At the r²SCAN+rVV10 level, BiAs (space group Fm-3m) shows a D(EF) of 0.038 per eV per atom.
According to DFT-r2SCAN, the Ti-Ta-W compound TiTa6W2 (space group C2/m, #12) has a computed energy band gap of 0.0 eV.
At the DFT-r2SCAN level, the 151Eu Mössbauer spectrum of BaSrEuBiO6 (space group P-1) shows an average isomer shift relative to EuF3 of 2.6 mm/s.
At the DFT-r2SCAN level, the La-Cu compound LaCu6 (space group Pnma, #62) shows a lanthanum electric field gradient (Vzz) of 1.40 ×10²¹ V/m², an EFG asymmetry (La) of 0.01, an absolute value of eQV_zz/h at the lanthanum nucleus of 6.96 MHz and a highest La NQR frequency of 1.49 MHz.
According to r²SCAN shifted to the HSE06 gap, Na2ReH9 (sodium rhenium hydride) (space group Pnma, #62) has a refractive index n along [100] at λ = 589 nm of 1.84, a n (E ∥ b, λ = 589 nm) of 1.82 and a refractive index along the c axis at 589 nm of 1.83.
At the r²SCAN + SOC level, the Fe-Ir compound FeIr3 (space group Imm2, #44) shows a magnetocrystalline anisotropy coefficient of 5.74 MJ/m³ and an E_MAE of 2.0 meV per magnetic atom.
At the r²SCAN+U+rVV10 level, MoOI2 (space group C2/m, #12) shows a Fermi-level density of states g(EF) in the presence of SOC of 0.13 per eV per atom.
At the r²SCAN+rVV10 level, Ca2Au2Sb (calcium gold antimonide) (space group Immm, #71) shows a 400–700 nm absorption cross section per volume of a sphere in water in the small-particle limit of 17 μm²/μm³ and a 700–1350 nm absorption cross section per volume of a sphere in water in the small-particle limit of 6.4 μm²/μm³.
At the DFT-r2SCAN level, NiRu2B2 (nickel ruthenium boride) (space group P4/mbm, #127) shows a plasma energy ħω_p of 3.87 eV, an rms band velocity at the Fermi level of 2.99 ×10⁵ m/s, a product of resistivity and mean free path of 11.0 ×10⁻¹⁶ Ω m², a smallest principal plasma frequency of 3.82 eV, a ħω_p (max) of 3.97 eV and a ρ0λ along the best axis of 9.80 ×10⁻¹⁶ Ω m².
According to DFT-r2SCAN, YIr2Ge2 (yttrium iridium germanide) (space group I4/mmm, #139) has an Ir–Ge nearest-neighbor distance of 2.45 angstrom and an Y–Ge nearest-neighbor distance of 3.18 angstrom.
According to r²SCAN+U, Fr2KPuBr6 (francium potassium plutonium bromide) (space group Fm-3m, #225) has a computed lowest direct bandgap of 2.03 eV and a computed band gap with SOC of 1.76 eV.
At the DFT-r2SCAN level, Sc3RuGa3Sn2 (space group P-62m) shows a B0 of 85 GPa.
According to r²SCAN+rVV10, La2YCBi (space group P4/mmm, #123) has a real part ε1 of the complex permittivity for 633 nm light of 1.6 and an imaginary part of the dielectric function at 633 nm of 6.4.
According to DFT-r2SCAN, the Ba-Sr-Au compound Ba8SrAu4 (space group C2/m, #12) has an elastic stiffness C11 of 24.0 GPa, an elastic stiffness C12 of 9.2 GPa, an elastic stiffness C13 of 9.0 GPa, an elastic stiffness C22 of 23.8 GPa, an elastic stiffness C23 of 10.2 GPa and an elastic stiffness C33 of 23.2 GPa.
At the DFT-r2SCAN level, Ag3BiF8 (space group P2) shows a magnetization M of 0.2 μ_B/atom.
At the DFT-HSE06 level, LaPtAlO6 (space group P312) shows a magnitude of the largest Pt magnetic moment within atomic spheres of 0.59 μ_B and a magnitude of the largest O magnetic moment within atomic spheres of 0.18 μ_B.
At the r²SCAN+rVV10 level, SrSnSe3 (strontium tin selenide) (space group Pnma, #62) shows a computed energy band gap of 0.4 eV.
According to DFT-r2SCAN, ScTi2ZnN (space group P4/mmm) has a 400–700 nm absorption cross section per volume of a sphere in water in the small-particle limit of 14 μm²/μm³ and a 700–1350 nm absorption cross section per volume of a sphere in water in the small-particle limit of 4.5 μm²/μm³.
At the DFT-r2SCAN level, Li2EuGeO2S2 (space group C2) shows an absolute value of eQV_zz/h at the europium nucleus of 257 MHz, a highest Eu NQR frequency of 76.8 MHz, a germanium electric field gradient (Vzz) of -3.08 ×10²¹ V/m², an EFG asymmetry (Ge) of 0.84, an absolute value of eQV_zz/h at the germanium nucleus of 14.6 MHz and a highest Ge NQR frequency of 2.29 MHz.
According to DFT-HSE06, BaAgBiSe3 (barium silver bismuth selenide) (space group P21/m, #11) has a computed lowest direct bandgap of 1.65 eV, a computed band gap with SOC of 0.99 eV and a computed Eg^dir (with SOC) of 1.07 eV.
According to r²SCAN+U, Sn2VF6 (space group C2/c) has an electron mass 2° off the c-axis of 0.93 mₑ, an electron mass parallel to the b-axis of 1.4 mₑ and an effective electron mass at 2° to the a* axis of 1.7 mₑ.
According to DFT-r2SCAN, the Zr-Au-In compound Zr5AuIn4 (space group P4/mmm, #123) has an elastic stiffness C11 of 163 GPa, an elastic stiffness C12 of 69.5 GPa, an elastic stiffness C13 of 83.3 GPa, an elastic stiffness C33 of 156 GPa, an elastic stiffness C44 of 82.9 GPa and an elastic stiffness C66 of 38.8 GPa.
According to DFT-HSE06, MgZrTi3S8 (space group R-3m) has a computed energy band gap of 0.2 eV.
At the r²SCAN+rVV10 level, PdSnTe3 (palladium tin telluride) (space group P21/m, #11) shows a real part ε1 of the complex permittivity for 633 nm light of -1.8 and an imaginary part of the dielectric function at 633 nm of 26.